## SrIr2Ge2 (I4/mmm)
r²SCAN results
atomic volume: 19.0 A^3/atom

## rhombohedral CuK$_{5}$P$_{2}$ (R$\bar{3}$m)
r2SCAN+rVV10 results
d$_{NN}$(Cu–P): 2.21 Å
d$_{NN}$(K–P): 3.29 Å
d$_{NN}$(K–Cu): 3.30 Å
shortest K–K bond length: 3.45 Å

## trigonal Ag$_{5}$CaSbO$_{6}$ (P$\bar{3}$1c)
r²SCAN results
absolute value of eQV_zz/h at the antimony nucleus: 1.56 MHz
position of the highest-frequency peak in the antimony NQR spectrum: 0.468 MHz
oxygen electric field gradient (V$_{zz}$): 8.37 ×10²¹ V/m²
η of the EFG at O: 0.73
absolute value of eQV_zz/h at the oxygen nucleus: 5.18 MHz
position of the highest-frequency peak in the oxygen NQR spectrum: 1.43 MHz

## orthorhombic NiCuTe$_{3}$ (Cmc2$_{1}$)
r²SCAN results
ΔH$_{f}$: -0.10 eV per atom

## trigonal ZrSrTeO$_{6}$ (P312)
r²SCAN results
d$_{NN}$(Te–O): 1.93 Å
d$_{NN}$(Zr–O): 2.11 Å
d$_{NN}$(Sr–O): 2.56 Å

## trigonal Dy$_{2}$O$_{2}$CN$_{2}$ (P$\bar{3}$m1)
r2SCAN shifted to the HSE06 gap results
remark: 4f levels left out
photon energy at which the direct absorption coefficient reaches 1 μm⁻¹: 5.97 eV
calculated optical absorption onset relative to E$_{g}$: 0.79 eV
photon energy at which the direct absorption coefficient reaches 10 μm⁻¹: 6.32 eV
linear absorption coefficient (direct transitions, 589 nm): 0.00 per μm
ideal solar cell efficiency for a 0.5 μm thick absorber with direct absorption only: 0.0 %

## tetragonal CuPdTiZr (P4mm)
r²SCAN results
bare intraband plasma frequency ħω_p: 4.17 eV
lowest bulk plasmon energy: 11.98 eV
solar absorptance of an opaque sample: 40 %
visible light transmittance of a 10 nm film: 17 %
energy width ΔE of the hyperbolic window: 0.00 eV
interband ε$_{2}$ averaged over 800–2500 nm: 37

## Hf3Pt4Sb4 (I-42m)
r²SCAN results
modulus of elasticity in shear: 53.7 GPa
elastic modulus: 141 GPa
Poisson's ratio: 0.32
ρ: 11.9 g/cm³
bulk modulus −V(∂P/∂V): 128 GPa
universal elastic anisotropy (A$_{U}$): 0.18

## rhombohedral Sn$_{2}$AgTe$_{4}$ (R$\bar{3}$m)
r2SCAN+rVV10 results
small-sphere absorption in water over the 400–700 nm range: 11 μm²/μm³
small-sphere absorption in water over the 700–1350 nm range: 7.0 μm²/μm³

## monoclinic Sc$_{4}$GeAsSe$_{2}$ (P2/m)
r²SCAN results
electronic density of states at the Fermi level N(E$_{F}$): 0.25 per eV per atom

## Lu2MgS4 (Fd-3m)
r²SCAN results
mean Bader effective charge Q$_{B}$ of Lu: 2.01 e
mean Bader effective charge Q$_{B}$ of Mg: 1.69 e
mean Bader effective charge Q$_{B}$ of S: -1.43 e

## rhombohedral Eu$_{2}$BN$_{2}$Br (R$\bar{3}$m)
HSE results
calculated bandgap: 1.68 eV

## Mn3Ni7Ge2 (I4/mmm)
r²SCAN results
reflectance at a wavelength of 450 nm: 55 %
reflectance at a wavelength of 550 nm: 57 %
reflectance at a wavelength of 633 nm: 56 %
reflectance at a wavelength of 650 nm: 56 %

## orthorhombic CH$_{6}$CaCl$_{3}$N$_{3}$ (Pnma)
r2SCAN+rVV10 results
ΔH$_{f}$: -0.97 eV per atom

## trigonal GdK$_{3}$Sb$_{2}$O$_{6}$ (P$\bar{3}$m1)
r²SCAN results
electron effective mass: 0.82 mₑ

## Pt2AuZn (R-3m)
r²SCAN results
L*: 82
CIELAB a* (+ red, − green): 2
CIELAB b*: 11
colour coordinate C* (CIELAB): 11